Computed values

Calculations on P1 Pb2 S6 Sc1 (Fm-3m) with DFT-PBE (remark: doubtful: it includes the strain energy of another functional's geometry) yield a formation energy of -0.46 eV/atom.

With DFT-PBE, we obtain for Ag3 K1 O2 (P-3m1) a formation energy of -0.35 eV/atom.